Computed values

crystal  space group  system  measured  functional  remark  result
SrCuScSe3  P21/m, #11  Mg incorporated on the Cu sublattice, in the growth that favours it most  -  r2SCAN with HSE06 band edges  -  formation energy in the +1 charge state with the Fermi level at the valence band maximum 0.29 eV; formation energy in the 0 charge state with the Fermi level at the valence band maximum 1.56 eV
CuMnCrO4  Imma, #74  (110) surface plane, outermost layer MnCrO2, subsurface 2 O, from the bulk band edges  -  r2SCAN meta-GGA  -  valence band maximum below the vacuum level 5.07 eV
diantimony trisulfide  C2/m, #12  (100) surface plane, outermost layer S, subsurface SbS, from the bulk band edges  -  r2SCAN+rVV10  -  valence band maximum below the vacuum level 5.50 eV
Ba3Sr4O7  Immm, #71  (011) surface plane, outermost layer half a layer of Ba, subsurface O, Ba, O and Sr  -  r2SCAN meta-GGA  -  isotropic surface stress f (tensile positive) 1.3 N/m
double perovskite Ba2ScNbO6  Fm-3m  (110) surface, ending in half a plane of O over half a plane of O and Ba2ScNbO2  -  r2SCAN meta-GGA  -  displacement of surface oxygen atoms away from the middle of the slab -0.39 angstrom
Ge(TeO3)2  P21/c, #14  Cr incorporated on the Te sublattice  -  r2SCAN with HSE06 band edges  -  zero-phonon line for hole capture in charge state -1 2.77 eV; Franck–Condon relaxation energy on hole trapping by the -1 charge state 0.97 eV; average phonon energy ⟨ħω⟩ for hole trapping at a defect of charge -1 75 meV; classical barrier for nonradiative hole capture in charge state -1 0.83 eV; emission peak energy for radiative hole capture in charge state -1 1.79 eV; emission FWHM at 300 K for hole capture in charge state -1 0.67 eV
marcasite-type RuAs2  Pnnm  (110) surface, ending in As over As and 2 Ru  -  r2SCAN meta-GGA  -  surface energy 1.58 J/m^2
cubic zinc telluride  -  defect pair of a Te vacancy and H at an interstitial site  -  r2SCAN meta-GGA  v_Te–H_i can rearrange into a lower defect; v_Te can rearrange into a lower defect  E_b ((V_Te–H_i)^+ from V_Te^0 + H_i^+, positive = bound) 2.06 eV
BaSiO3  R-3m  interstitial H  -  HSE06 hybrid DFT  -  (+/-) level relative to the valence band maximum 3.10 eV; (+/-) level's depth below the conduction band minimum 2.21 eV
BiSnSbO6  P312  Zr on Bi's site, in the growth that favours it most  -  r2SCAN with HSE06 band edges  -  formation energy in the +1 charge state with the Fermi level at the valence band maximum -0.67 eV; formation energy in the -1 charge state with the Fermi level at the valence band maximum 5.10 eV
skutterudite Co2Ge3S3  R-3  Se on S's site, site 18f at 0.05 0.45 0.1, in the growth that favours it most  -  r2SCAN with HSE06 band edges  -  formation energy in the 0 charge state with the Fermi level at the valence band maximum 0.08 eV
c-elemental silicon  -  substitutional P atom  Si (Fd-3m): defect level above the valence band 1.056 eV (for P, donor); Si (diamond, Fd-3m): defect level below the conduction band 0.044 eV (for P, donor)  r2SCAN with HSE06 band edges  further charges may be stable  (+/0) level relative to the valence band maximum 1.12 eV; (+/0) level's depth below the conduction band minimum 0.03 eV
Ce2Mo2C3  C2/m, #12  (100) surface plane, outermost layer half a layer of C, subsurface Ce  -  r2SCAN meta-GGA  -  displacement of surface carbon atoms away from the middle of the slab -0.34 angstrom
Co4Ga  I4/m, #87  (110) surface plane, outermost layer Ga, subsurface Co  -  r2SCAN meta-GGA  -  workfunction 4.33 eV
BaMn2Sn2  I4/mmm, #139  (001) surface plane, outermost layer half a layer of Ba, subsurface Sn  -  r2SCAN meta-GGA  -  workfunction 2.17 eV
SrAg2F8  I422, #97  silver–strontium anti-site defect pair, charge: 0  -  r2SCAN meta-GGA  -  formation energy of a pair of neighbouring anti-site defects 2.97 eV